Calculated properties

With CHGNet 0.3.0 (machine-learned potential), we obtain for orthorhombic FeHS2 [Cmcm, No. 63] (P = 9 GPa) a mean atomic volume of 12.7 Å^3/atom.
Calculations on tetragonal AlBIn2N4 [I-4, No. 82] with PBE+D4 yield a theoretical electronic band gap of 1.42 eV.
With r2SCAN, we obtain for orthorhombic HfN2Zr [Pmma, No. 51] (biaxially strained by -3.6% in the (010) plane, cell otherwise fixed) a mean nearest-neighbour (NN) spacing of 2.197 Å, a minimum first-shell distance around Zr of 2.198 Å and a largest Zr–ligand distance in the first coordination shell of 2.234 Å.
With MACE-MPA-0 (machine-learned potential), we obtain for tetragonal Co6Ga2Mn3Si [I4/mmm, No. 139] a lowest zone-centre optic mode frequency (negative when imaginary) of 139.1 cm^-1.
With PBEsol, we obtain for a freestanding sheet of tin monoxide (under an in-plane biaxial strain of +1%) an electron affinity χ of 2.51 eV.
Calculations on orthorhombic palladium silicide [Pnnm, No. 58] (P = 10 GPa) with r2SCAN yield a largest Si–ligand distance in the first coordination shell of 2.774 Å and a relative volume change of -6.210 %.
Calculations on NbMoN2 [Pmm2] with MACE-MPA-0 (machine-learned potential) yield an arithmetic mean of the Voigt and Reuss shear moduli of 154.4 GPa, a Young's modulus E in the Hill approximation of 409.7 GPa, a Poisson's ratio from the Hill-averaged bulk and shear moduli of 0.326, a longitudinal wave speed c_L in a polycrystal of 8.343 km/s, a transverse acoustic velocity v_T in polycrystalline form of 4.237 km/s and a Debye temperature from elastic constants of 646.4 K.
Calculations on InAl3O6 [R3] with PBEsol yield a static ε_r of 11.7.
With r2SCAN, we obtain for triclinic Ag2As2HgMgS6 [P1, No. 1] a mean atomic volume of 22.2 Å^3/atom.
Calculations on Pb2ZrRuO6 [Pmm2] with vdW-DF-cx (remark: doubtful: the run may have ended in a false, metastable or unconverged electronic or spin state) yield an electronic DOS in a window of about ±0.2 eV centered on the Fermi energy of 0.560 states/eV per atom and a highest spin moment of any atom of 0.000 μB.
Calculations on orthorhombic B2CSiZn [Pmn2_1, No. 31] (uniaxially strained by +1.2% along [100]) with CHGNet 0.3.0 (machine-learned potential) (remark: doubtful: it relaxed to a cell whose proportions differ from the given one's by over 8%) yield a ΔE vs. the undeformed cell of 0.938 meV/atom and a uniaxial stress (tension positive) of 2.143 GPa.
Calculations on cubic GaIn3Sb4 [P-43m, No. 215] with PBE (remark: doubtful; without LO-TO splitting) yield an ω_max(Γ) of 182 cm^-1.
With optB88-vdW, we obtain for a freestanding sheet of molybdenum dibromide dioxide (under an in-plane biaxial strain of +1%) an E_vac − E_VBM of 6.76 eV.
Calculations on tetragonal Al2CoNi [P4/mmm, No. 123] with PBEsol yield a lowest zone-centre optic mode frequency (negative when imaginary) of 187.3 cm^-1.
With MACE-MPA-0 (machine-learned potential), we obtain for monoclinic Pb4SSeTe2 [C2/m, No. 12] a lowest zone-centre optic mode frequency (negative when imaginary) of 25.93 cm^-1.
With PET-OMat-S (machine-learned potential), we obtain for rhombohedral AlLa2O6Ru [R-3, No. 148] a mean atomic volume of 11.9 Å^3/atom.